Compound & Space group & Functional & Enthalpy of formation [eV atom⁻¹] \\
\hline
FeBa3O5 & Cm, No. 8 & r2SCAN+U & -2.44 \\
bismuth orthoborate & R-3c, No. 167 & HSE06+D3 & -1.88 \\
AgBaBS3 & P-6, No. 174 & r2SCAN & -1.09 \\
Mg2Ru5Sn3 & I4/m & r2SCAN & -0.14 \\
Mn2VSiB4 & Pmmm, No. 47 & PBE & -0.50 \\
UNa3F7 & P4_1, No. 76 & r2SCAN+U & -3.46 \\
Sn2HgBa3 & Pmn2_1, No. 31 & r2SCAN+rVV10 & -0.69 \\
TlCu2Br3 & Cc & r2SCAN+rVV10 & -0.49 \\
AuYb2 & Pnma, No. 62 & r2SCAN & -0.72 \\
InNaCs2H6 & P-3m1, No. 164 & r2SCAN & -0.21 \\
AlNi6Mn & Fm-3m, No. 225 & r2SCAN & -0.30 \\
InK3Br4 & Pm-3m, No. 221 & r2SCAN+rVV10 & -1.66 \\
CsRh3PbS2 & R-3m & r2SCAN & -0.46 \\
stillwellite-type lead borophosphate & - & HSE06 & -2.19 \\
Al3Pd2Ce & P6/mmm, No. 191 & r2SCAN & -0.86 \\
NiTa3 & I-4, No. 82 & PBE & -0.10 \\